Relaxed structures from a DFT study of Hf on Si's site near the interface of monoclinic HfO2(001) on amorphous SiO2

They can include metastable forms and reference structures, such as a clean host or a free molecule. Learned potentials proposed many of the starting structures, and made any amorphous part.

A periodic cell (Hf51O178Si38, charge +1, net moment 1 μB), relaxed in r2SCAN:
267
Lattice="11.4649 0 0 0.1224 11.5557 0 0 0 26.6217" pbc="T T T"
O 10.497 1.879 0.088
O 0.553 4.132 0.074
O 2.904 8.709 0.06
O 3.443 11.368 0.145
O 6.004 4.503 0.233
O 1.341 6.767 0.216
O 7.92 8.987 0.261
O 2.727 2.318 0.498
O 0.58 9.33 0.493
O 7.424 0.351 0.693
O 9.76 5.253 0.717
O 5.401 7.145 0.778
Hf 5.64 11.522 0.808
Hf 9.981 9.058 1.004
Hf 3.386 6.877 1.08
Hf 0.757 2.291 1.23
Hf 7.76 4.602 1.197
Hf 9.117 0.848 1.407
Hf 4.689 3.283 1.41
Hf 0.153 5.624 1.627
Hf 2.397 10.17 1.555
O 3.565 4.962 1.706
O 1.165 0.353 1.776
O 8.266 2.767 1.75
Hf 6.851 8.079 1.796
O 5.866 9.792 1.945
O 10.689 7.417 2.044
O 5.455 1.533 2.396
O 10.121 10.734 2.417
O 7.756 6.196 2.487
O 0.923 3.828 2.561
O 3.308 8.409 2.553
O 10.804 1.805 2.746
O 6.258 4.081 2.755
O 1.77 6.36 2.801
O 8.629 8.695 2.775
O 3.868 11.028 2.778
O 3.534 2.922 3.216
O 8.158 0.635 3.313
O 10.425 5.202 3.324
O 1.267 9.791 3.288
O 5.873 7.622 3.53
Hf 0.207 0.056 3.671
Hf 7.14 2.365 3.675
Hf 2.607 4.667 3.741
Hf 9.532 7.017 3.763
Hf 4.839 9.422 3.787
Hf 3.973 1.118 4.054
Hf 8.68 10.368 4.125
Hf 10.867 3.392 4.188
Hf 6.328 5.712 4.198
Hf 1.773 7.999 4.174
O 1.939 0.841 4.405
O 8.854 3.122 4.479
O 4.325 5.431 4.465
O 6.663 10.072 4.468
O 11.256 7.604 4.599
O 5.878 1.37 5.036
O 1.324 3.68 5.119
O 8.238 5.972 5.132
O 10.561 10.598 5.061
O 3.652 8.301 5.165
O 11.156 1.512 5.346
O 6.6 3.831 5.359
O 2.068 6.119 5.419
O 8.972 8.426 5.397
O 4.379 10.785 5.359
O 3.598 2.096 5.902
O 1.371 9.018 5.948
O 8.289 11.326 5.946
O 10.506 4.389 6.002
O 5.964 6.611 6.063
Hf 1.597 1.767 6.309
Hf 6.291 10.99 6.322
Hf 8.486 4.088 6.364
Hf 3.935 6.384 6.397
Hf 10.856 8.652 6.386
Hf 9.916 0.45 6.735
Hf 5.333 2.78 6.728
Hf 0.783 5.092 6.82
Hf 7.713 7.373 6.813
Hf 3.12 9.69 6.775
O 2.151 11.48 7.048
O 8.96 2.258 7.118
O 4.373 4.559 7.136
O 6.717 9.145 7.099
O 11.329 6.884 7.251
O 6.218 1.071 7.661
O 1.661 3.371 7.72
O 10.891 10.303 7.664
O 8.588 5.67 7.783
O 4.014 7.976 7.772
O 4.792 10.54 7.939
O 0.105 1.311 7.956
O 7.015 3.649 7.988
O 2.457 5.935 8.048
O 9.36 8.214 8.042
O 8.838 0.106 8.531
O 4.285 2.447 8.535
O 2.022 9.323 8.524
O 11.175 4.732 8.644
O 6.678 7.051 8.692
Hf 7.913 1.891 8.914
Hf 1.094 11.135 8.899
Hf 3.331 4.223 8.99
Hf 5.674 8.822 8.959
Hf 10.237 6.535 9.095
Hf 4.71 0.616 9.299
Hf 0.171 2.912 9.39
Hf 9.395 9.849 9.377
Hf 7.105 5.222 9.458
Hf 2.505 7.571 9.477
O 2.715 0.267 9.67
O 7.403 9.554 9.717
O 9.644 2.457 9.856
O 5.101 4.891 9.867
O 0.544 7.11 9.934
O 11.28 10.14 10.218
O 6.602 0.848 10.254
O 2.041 3.185 10.306
O 8.974 5.399 10.422
O 4.445 7.741 10.4
O 7.34 3.299 10.541
O 5.143 10.238 10.516
O 0.467 1.003 10.557
O 2.843 5.612 10.648
O 9.706 7.938 10.719
O 4.325 1.628 11.074
O 2.126 8.839 11.124
O 8.981 10.96 11.145
O 11.264 3.86 11.268
Hf 2.323 1.202 11.544
O 6.717 6.101 11.509
Hf 9.224 3.611 11.604
Hf 7.073 10.454 11.609
Hf 4.714 5.909 11.656
Hf 0.131 8.252 11.729
Hf 6.142 2.19 11.81
Hf 3.879 9.454 11.917
Hf 10.766 11.534 11.853
Hf 1.572 4.584 12.042
O 7.534 8.74 12.348
Hf 8.422 7.008 12.358
O 3.044 11.135 12.35
O 5.014 3.839 12.517
O 1.478 6.876 12.591
O 10.997 9.827 12.723
O 9.649 1.653 12.805
O 2.543 2.874 12.847
O 7.221 0.659 12.883
O 4.029 7.685 13.006
O 7.617 3.063 13.061
O 9.373 4.917 13.087
O 5.482 10.481 13.081
O 0.711 0.637 13.16
O 10.49 7.058 13.153
O 3.294 5.371 13.291
O 4.782 1.56 13.603
Si 3.997 3.065 13.559
Si 2.732 6.868 13.61
Si 8.258 1.694 13.663
O 0.495 4.769 13.658
Si 10.605 5.574 13.926
Si 5.043 0.012 14.242
O 8.05 6.861 14.316
O 1.61 9.793 14.264
Si 0.852 11.265 14.48
O 3.841 3.426 15.08
O 2.327 7.381 15.09
O 3.943 10.952 15.059
O 10.811 11.002 15.077
O 8.208 1.65 15.284
O 6.144 0.215 15.39
O 8.958 9.057 15.423
O 10.421 5.391 15.517
Si 1.61 8.768 15.541
O 1.565 0.393 15.71
Si 8.207 7.627 15.71
O 11.519 8.588 15.913
Si 10.33 9.71 15.95
Si 6.891 1.353 16.245
O 6.745 7.825 16.345
Si 2.934 11.082 16.301
O 6.001 2.711 16.425
Si 4.6 3.545 16.491
O 4.75 5.136 16.706
O 2.427 9.577 16.699
O 9.01 6.887 16.942
Si 10.235 5.842 17.05
O 3.513 0.29 17.528
O 10.12 10.184 17.46
O 3.566 2.948 17.571
O 0.115 6.556 17.599
O 4.569 7.67 17.635
O 7.193 0.734 17.708
Si 6.091 8.25 17.745
O 6.332 9.834 17.846
Si 4.186 6.108 17.881
O 9.987 4.619 18.128
O 2.605 5.961 18.078
Si 3.115 1.628 18.367
O 1.529 1.563 18.623
Si 7.019 11.018 18.704
Si 1.188 6.27 18.765
Si 10.021 10.442 19.034
O 6.69 7.579 19.115
O 4.974 5.578 19.188
O 10.778 0.188 19.376
O 8.443 10.624 19.385
Si 10.707 4.226 19.554
O 0.662 5.003 19.625
Si 0.385 1.323 19.746
O 3.955 1.644 19.731
O 1.3 7.547 19.731
O 10.979 2.667 19.795
O 5.919 11.299 19.85
O 10.676 9.206 19.861
Si 6.164 6.32 19.985
O 7.375 5.3 20.256
O 1.715 10.004 20.434
Si 0.641 8.784 20.5
Si 4.758 0.633 20.693
O 9.789 4.627 20.826
O 1.157 0.916 21.137
Si 8.314 4.723 21.437
O 5.482 6.698 21.415
Si 2.123 11.128 21.537
O 3.731 11.359 21.504
O 5.708 1.483 21.663
O 5.136 4.037 21.84
O 7.664 3.322 21.974
O 0.425 8.418 22.073
Si 6.148 2.862 22.328
Si 5.038 5.545 22.451
O 8.456 5.756 22.72
O 3.541 5.766 23.027
O 1.638 10.554 22.997
Si 0.668 9.296 23.402
O 6.024 5.532 23.723
O 5.996 2.543 23.926
O 10.735 9.8 24.011
O 10.048 0.702 24.357
O 11.368 2.972 24.422
O 1.584 5.032 24.466
Si 3.168 5.229 24.508
O 8.225 10.234 24.521
O 3.539 1.379 24.627
O 1.302 8.371 24.582
Si 9.724 10.743 24.82
Si 4.748 2.45 24.915
O 3.943 3.857 24.911
O 10.466 5.384 24.86
O 6.546 8.076 24.891
Si 0.261 4.403 25.101
Si 11.084 1.591 25.189
Hf 5.979 6.299 25.508
Si 7.129 9.463 25.458
O 1.097 0.983 25.644
O 3.791 6.252 25.626
O 5.913 10.447 25.805
Si 9.551 6.154 25.947
Si 2.709 1.087 25.987
O 7.94 5.881 25.978
O 10.034 7.662 26.097
Si 1.404 8.274 26.175
O 5.217 1.99 26.422
O 9.923 10.794 26.439

A periodic cell (Hf51O178Si38, charge +2), relaxed in r2SCAN:
267
Lattice="11.4649 0 0 0.1224 11.5557 0 0 0 26.6217" pbc="T T T"
O 2.913 8.72 0.029
O 10.449 1.835 0.102
O 0.415 4.089 0.112
O 3.43 11.418 0.113
O 9.58 5.405 0.242
O 1.367 6.741 0.152
O 7.921 9.002 0.292
O 0.571 9.274 0.458
O 2.722 2.35 0.559
O 7.396 0.286 0.679
O 5.414 7.123 0.679
Hf 5.624 11.461 0.789
Hf 9.963 9.023 0.941
Hf 3.425 6.875 1.009
Hf 0.704 2.241 1.245
Hf 8.047 4.564 1.335
Hf 9.092 0.767 1.399
Hf 0.093 5.607 1.546
Hf 2.363 10.143 1.528
Hf 4.565 3.177 1.552
O 1.131 0.313 1.749
O 3.617 4.965 1.679
O 8.275 2.656 1.796
Hf 6.809 8.043 1.778
O 10.588 7.338 1.942
O 5.81 9.754 1.931
O 10.085 10.66 2.389
O 5.372 1.433 2.45
O 7.699 6.197 2.494
O 3.25 8.333 2.52
O 0.851 3.807 2.563
O 10.77 1.737 2.738
O 6.222 4.015 2.651
O 1.64 6.282 2.768
O 8.589 8.637 2.779
O 3.796 10.955 2.784
O 10.123 5.027 2.993
O 3.441 2.862 3.224
O 1.214 9.733 3.241
O 8.104 0.555 3.305
O 5.782 7.561 3.474
Hf 7.095 2.287 3.663
Hf 9.446 6.96 3.727
Hf 0.285 11.55 3.663
Hf 2.512 4.648 3.751
Hf 4.785 9.364 3.78
Hf 3.92 1.026 4.095
Hf 1.712 7.95 4.142
Hf 8.629 10.302 4.126
Hf 10.795 3.342 4.157
Hf 6.255 5.661 4.169
O 1.881 0.779 4.403
O 4.263 5.362 4.445
O 8.797 3.045 4.479
O 11.192 7.499 4.545
O 6.607 10 4.468
O 5.834 1.317 5.05
O 10.516 10.554 5.041
O 1.256 3.641 5.101
O 8.174 5.925 5.09
O 3.591 8.258 5.142
O 11.096 1.491 5.324
O 6.545 3.79 5.316
O 4.329 10.744 5.348
O 2.02 6.075 5.387
O 8.928 8.369 5.382
O 3.542 2.054 5.896
O 10.439 4.443 5.884
O 1.308 8.97 5.9
O 8.241 11.275 5.939
O 5.91 6.582 6.019
Hf 1.536 1.727 6.309
Hf 8.426 4.055 6.343
Hf 6.244 10.948 6.328
Hf 3.886 6.345 6.388
Hf 10.803 8.604 6.37
Hf 9.864 0.413 6.732
Hf 5.285 2.741 6.729
Hf 0.722 5.058 6.813
Hf 7.657 7.334 6.806
Hf 3.058 9.643 6.77
O 2.096 11.435 7.029
O 8.936 2.242 7.113
O 4.336 4.529 7.125
O 6.681 9.11 7.102
O 11.294 6.857 7.242
O 10.839 10.257 7.639
O 6.174 1.031 7.659
O 1.606 3.337 7.699
O 8.535 5.636 7.751
O 3.968 7.935 7.756
O 0.058 1.271 7.94
O 4.74 10.498 7.927
O 6.966 3.616 7.963
O 2.404 5.896 8.027
O 9.312 8.173 8.039
O 8.794 0.075 8.521
O 4.24 2.418 8.522
O 1.962 9.278 8.499
O 11.098 4.686 8.59
O 6.625 7.016 8.67
Hf 7.876 1.868 8.915
Hf 1.048 11.1 8.893
Hf 3.294 4.198 8.99
Hf 5.631 8.793 8.963
Hf 10.191 6.504 9.097
Hf 4.667 0.585 9.3
Hf 0.122 2.882 9.386
Hf 9.347 9.816 9.381
Hf 7.065 5.193 9.454
Hf 2.462 7.534 9.481
O 2.669 0.239 9.653
O 7.36 9.51 9.734
O 9.601 2.427 9.859
O 5.065 4.872 9.865
O 0.5 7.061 9.932
O 6.565 0.827 10.249
O 11.233 10.114 10.202
O 1.993 3.168 10.287
O 8.94 5.352 10.383
O 4.409 7.722 10.39
O 0.423 0.98 10.542
O 7.298 3.282 10.523
O 5.105 10.222 10.514
O 2.812 5.596 10.638
O 9.663 7.898 10.739
O 4.284 1.615 11.055
O 2.089 8.811 11.108
O 8.945 10.934 11.141
O 11.223 3.863 11.245
Hf 2.279 1.192 11.534
O 6.697 6.098 11.534
Hf 9.185 3.614 11.6
Hf 7.034 10.443 11.621
Hf 4.688 5.894 11.663
Hf 0.092 8.216 11.735
Hf 6.101 2.175 11.804
Hf 3.838 9.442 11.916
Hf 10.732 11.514 11.854
Hf 1.528 4.58 12.045
O 3.006 11.122 12.329
Hf 8.39 7.022 12.448
O 7.499 8.746 12.397
O 4.981 3.838 12.502
O 1.451 6.849 12.589
O 10.981 9.803 12.709
O 9.622 1.646 12.785
O 2.511 2.871 12.824
O 7.195 0.652 12.874
O 7.588 3.055 13.034
O 3.995 7.672 13.003
O 0.701 0.644 13.134
O 9.324 4.922 13.104
O 5.437 10.489 13.089
O 10.476 7.04 13.183
O 3.263 5.362 13.297
Si 3.96 3.071 13.548
O 4.76 1.571 13.579
Si 8.236 1.692 13.647
Si 2.7 6.86 13.62
O 0.446 4.74 13.655
Si 10.567 5.551 13.964
Si 5.022 0.034 14.248
O 1.594 9.818 14.273
O 8.134 6.949 14.429
Si 0.847 11.297 14.475
O 10.789 11.05 15.02
O 3.789 3.413 15.07
O 2.283 7.404 15.086
O 3.916 11.025 15.084
O 8.198 1.676 15.265
O 6.134 0.252 15.382
O 10.414 5.348 15.563
Si 1.599 8.805 15.561
O 8.947 9.18 15.584
O 1.53 0.419 15.725
Si 8.325 7.686 15.845
O 11.513 8.674 15.985
Si 10.353 9.832 16.015
Si 6.876 1.405 16.225
Si 2.91 11.13 16.331
O 5.986 2.765 16.372
Si 4.574 3.579 16.462
O 4.687 5.177 16.646
O 6.886 7.746 16.553
O 2.446 9.605 16.703
O 9.267 7.014 17.015
Si 10.408 5.872 17.097
O 0.423 6.422 17.495
O 10.271 10.452 17.487
O 3.446 0.339 17.578
O 3.577 2.992 17.576
O 7.179 0.826 17.701
O 4.646 7.693 17.713
Si 6.147 8.331 17.847
O 6.375 9.921 17.802
Si 4.366 6.102 17.938
O 10.078 4.781 18.294
Si 3.124 1.7 18.413
O 2.846 5.92 18.435
O 1.548 1.718 18.735
Si 7.047 11.098 18.69
Si 1.346 6.353 18.828
O 5.467 5.548 19.007
Si 10.085 10.658 19.064
O 6.686 7.837 19.317
O 8.487 10.739 19.356
O 10.756 0.436 19.502
O 1.377 7.787 19.555
O 4.031 1.723 19.737
Si 10.751 4.449 19.764
O 0.675 5.281 19.841
O 5.944 11.331 19.848
Si 0.421 1.516 19.884
O 10.772 9.426 19.871
O 11.087 2.9 20.031
Si 6.201 6.505 20.087
Si 0.755 8.965 20.434
O 1.835 10.185 20.436
Si 4.866 0.744 20.704
O 7.441 5.81 20.823
O 9.793 4.855 21.014
O 1.222 1.052 21.245
O 5.041 6.713 21.224
O 5.939 1.593 21.568
Si 2.224 11.271 21.585
O 3.834 11.541 21.593
O 5.152 4.025 21.814
Si 8.416 5.017 21.821
O 0.563 8.51 21.993
O 7.736 3.599 22.237
Si 4.869 5.547 22.317
Si 6.245 2.95 22.357
O 3.403 5.567 23.008
O 1.731 10.629 23.023
O 8.785 6.056 23.118
Si 0.75 9.355 23.35
O 5.911 5.745 23.519
O 6.07 2.497 23.926
O 10.791 9.834 23.933
O 10.048 0.698 24.337
O 11.167 3.033 24.441
O 8.418 5.758 24.514
O 1.342 8.395 24.531
O 8.254 10.241 24.51
Si 3.313 5.139 24.556
O 3.591 1.584 24.702
O 1.895 4.455 24.691
O 11.042 5.662 24.708
Si 9.766 10.726 24.778
O 6.72 8.04 24.897
Si 4.912 2.504 25.01
O 4.39 4.037 25.131
Si 0.377 4.34 25.11
Si 11.024 1.622 25.19
Hf 6.012 6.292 25.361
Si 9.741 6.265 25.449
O 3.817 6.351 25.526
Si 7.181 9.466 25.457
O 1.098 1.134 25.641
O 5.908 10.392 25.781
O 9.979 7.781 25.868
Si 2.713 1.173 25.996
Si 1.425 8.26 26.119
O 9.948 10.77 26.404
O 5.329 2.055 26.53
O 6.803 4.862 26.54

A periodic cell (Hf51O178Si38, charge +2), relaxed in HSE06:
267
Lattice="11.4649 0 0 0.1224 11.5557 0 0 0 26.6217" pbc="T T T"
O 0.626 4.143 0.035
O 10.541 1.875 0.078
O 2.95 8.701 0.066
O 3.488 11.374 0.139
O 6.069 4.5 0.207
O 1.404 6.766 0.216
O 7.953 8.93 0.236
O 2.778 2.332 0.484
O 0.618 9.318 0.48
O 7.459 0.331 0.681
O 9.801 5.223 0.673
O 5.496 7.124 0.71
Hf 5.689 11.49 0.81
Hf 10.025 9.04 0.994
Hf 3.405 6.876 1.129
Hf 0.797 2.284 1.221
Hf 7.817 4.583 1.192
Hf 9.149 0.835 1.405
Hf 4.73 3.264 1.437
Hf 0.183 5.62 1.619
Hf 2.432 10.174 1.56
O 8.303 2.753 1.742
O 3.649 4.97 1.735
O 1.214 0.36 1.772
Hf 6.903 8.073 1.815
O 10.721 7.4 2.037
O 5.908 9.775 1.952
O 5.481 1.515 2.395
O 10.15 10.721 2.405
O 0.952 3.83 2.539
O 7.793 6.182 2.469
O 3.336 8.412 2.555
O 10.845 1.795 2.731
O 6.302 4.059 2.739
O 1.818 6.351 2.78
O 8.669 8.68 2.766
O 3.906 11.008 2.778
O 3.558 2.906 3.197
O 8.188 0.621 3.298
O 10.45 5.188 3.295
O 1.296 9.786 3.272
O 5.865 7.585 3.489
Hf 0.235 0.049 3.669
Hf 7.171 2.344 3.68
Hf 2.636 4.653 3.745
Hf 9.564 6.998 3.766
Hf 4.867 9.408 3.794
Hf 3.993 1.104 4.063
Hf 8.705 10.358 4.132
Hf 10.888 3.382 4.187
Hf 6.346 5.692 4.204
Hf 1.79 7.996 4.184
O 1.963 0.827 4.407
O 8.879 3.11 4.477
O 4.35 5.399 4.481
O 6.692 10.038 4.476
O 11.281 7.591 4.6
O 5.896 1.367 5.032
O 1.339 3.677 5.106
O 8.252 5.971 5.119
O 10.579 10.602 5.053
O 3.667 8.302 5.164
O 11.183 1.507 5.337
O 6.629 3.823 5.352
O 2.095 6.113 5.407
O 9.003 8.417 5.391
O 4.412 10.777 5.357
O 3.615 2.099 5.886
O 1.387 9.018 5.936
O 8.306 11.329 5.929
O 10.523 4.394 5.98
O 5.981 6.619 6.041
Hf 1.617 1.764 6.309
Hf 6.314 10.985 6.327
Hf 8.507 4.085 6.364
Hf 3.955 6.38 6.401
Hf 10.876 8.649 6.39
Hf 9.93 0.454 6.739
Hf 5.346 2.784 6.734
Hf 0.794 5.094 6.823
Hf 7.724 7.376 6.817
Hf 3.133 9.691 6.784
O 8.978 2.259 7.123
O 4.394 4.563 7.147
O 6.738 9.148 7.111
O 2.167 11.479 7.051
O 11.343 6.884 7.254
O 6.221 1.069 7.657
O 1.664 3.371 7.711
O 10.896 10.303 7.654
O 8.589 5.671 7.771
O 4.018 7.975 7.769
O 0.118 1.306 7.95
O 4.806 10.532 7.938
O 7.029 3.641 7.98
O 2.468 5.928 8.043
O 9.373 8.21 8.043
O 8.837 0.1 8.517
O 4.286 2.443 8.52
O 2.026 9.32 8.517
O 11.175 4.728 8.625
O 6.678 7.048 8.675
Hf 7.915 1.887 8.913
Hf 1.095 11.13 8.897
Hf 3.334 4.218 8.993
Hf 5.676 8.818 8.964
Hf 10.24 6.526 9.095
Hf 4.705 0.615 9.3
Hf 0.166 2.91 9.391
Hf 9.383 9.85 9.383
Hf 7.098 5.221 9.459
Hf 2.495 7.565 9.483
O 2.713 0.269 9.668
O 7.398 9.549 9.733
O 9.643 2.449 9.861
O 5.098 4.889 9.873
O 0.539 7.101 9.943
O 11.264 10.154 10.208
O 6.59 0.859 10.252
O 2.026 3.197 10.3
O 8.967 5.393 10.404
O 4.434 7.749 10.397
O 7.342 3.299 10.53
O 5.143 10.239 10.523
O 0.469 1.005 10.555
O 2.844 5.613 10.651
O 9.708 7.926 10.728
O 4.314 1.643 11.057
O 2.114 8.827 11.123
O 8.969 10.96 11.142
O 11.253 3.87 11.258
Hf 2.321 1.21 11.536
O 6.712 6.112 11.495
Hf 9.217 3.613 11.598
Hf 7.063 10.457 11.622
Hf 4.705 5.916 11.655
Hf 0.12 8.243 11.74
Hf 6.126 2.206 11.804
Hf 10.757 11.539 11.847
Hf 3.864 9.459 11.915
Hf 1.544 4.602 12.052
O 3.018 11.134 12.336
Hf 8.412 7.016 12.365
O 7.521 8.748 12.363
O 5.001 3.859 12.515
O 1.465 6.86 12.594
O 11.001 9.833 12.71
O 9.624 1.655 12.805
O 2.526 2.889 12.832
O 7.197 0.673 12.88
O 7.606 3.072 13.042
O 4.006 7.682 12.999
O 9.347 4.934 13.073
O 5.445 10.495 13.097
O 0.677 0.634 13.169
O 10.477 7.058 13.185
O 3.28 5.37 13.3
Si 3.973 3.094 13.547
O 4.766 1.59 13.573
Si 2.718 6.867 13.614
Si 8.234 1.706 13.657
O 0.46 4.772 13.669
Si 10.567 5.566 13.948
Si 5.003 0.051 14.233
O 8.041 6.866 14.319
O 1.579 9.801 14.278
Si 0.791 11.255 14.482
O 3.803 3.412 15.075
O 2.307 7.396 15.085
O 10.751 10.977 15.068
O 3.883 11.076 15.072
O 8.163 1.689 15.278
O 6.108 0.252 15.376
O 10.352 5.334 15.539
O 8.954 9.028 15.509
Si 1.604 8.785 15.553
O 1.462 0.383 15.737
Si 8.174 7.609 15.721
O 11.528 8.617 15.983
Si 10.318 9.715 16.002
Si 6.846 1.389 16.232
O 6.69 7.836 16.297
Si 2.866 11.123 16.308
O 5.95 2.741 16.441
Si 4.538 3.554 16.489
O 4.652 5.152 16.692
O 2.45 9.589 16.686
O 8.921 6.821 16.956
Si 10.154 5.79 17.074
O 10.129 10.241 17.5
O 3.365 0.328 17.575
O 3.504 2.973 17.575
O 11.511 6.502 17.587
O 4.521 7.673 17.633
O 7.138 0.753 17.688
Si 6.044 8.255 17.694
O 6.29 9.83 17.837
Si 4.101 6.121 17.867
O 2.531 5.981 18.134
O 9.899 4.638 18.238
Si 3.008 1.684 18.39
O 1.427 1.702 18.692
Si 6.959 11.039 18.673
Si 1.097 6.303 18.781
O 6.695 7.543 19.024
Si 9.964 10.525 19.061
O 4.909 5.576 19.162
O 10.682 0.296 19.416
O 8.377 10.672 19.374
O 3.87 1.677 19.745
Si 10.611 4.31 19.686
O 0.554 5.106 19.732
O 1.194 7.629 19.674
Si 0.298 1.412 19.82
O 5.836 11.319 19.796
Si 6.147 6.302 19.872
O 10.589 9.302 19.933
O 10.901 2.762 19.982
O 7.294 5.218 20.192
O 1.633 10.049 20.427
Si 0.563 8.835 20.503
Si 4.67 0.621 20.653
O 9.68 4.761 20.974
O 1.093 0.946 21.179
O 5.527 6.707 21.332
Si 8.156 4.677 21.434
Si 2.056 11.149 21.537
O 3.664 11.348 21.475
O 5.619 1.426 21.666
O 7.637 3.212 21.897
O 5.147 4.002 21.881
O 0.416 8.415 22.073
Si 6.138 2.763 22.316
Si 5.214 5.536 22.356
O 7.847 5.706 22.786
O 1.614 10.557 22.999
O 3.953 5.89 23.268
O 6.56 5.489 23.422
Si 0.672 9.284 23.405
O 6.066 2.475 23.916
O 10.742 9.77 24.027
O 10.088 0.685 24.362
O 11.416 2.964 24.405
O 1.713 4.961 24.397
O 8.243 10.206 24.516
O 3.579 1.41 24.632
Si 3.277 5.201 24.582
O 1.34 8.367 24.576
O 10.557 5.391 24.818
Si 9.74 10.73 24.82
Si 4.835 2.406 24.932
O 4.147 3.88 24.894
O 6.576 8.012 24.868
Si 0.344 4.393 25.065
Si 11.126 1.586 25.182
Si 7.158 9.415 25.448
O 1.145 0.999 25.645
Hf 6.002 6.273 25.555
O 3.828 6.201 25.73
O 5.94 10.383 25.814
O 7.988 5.841 25.902
Si 9.606 6.127 25.913
Si 2.754 1.095 25.992
O 10.077 7.63 26.09
Si 1.455 8.273 26.17
O 5.282 1.971 26.434
O 9.937 10.777 26.435
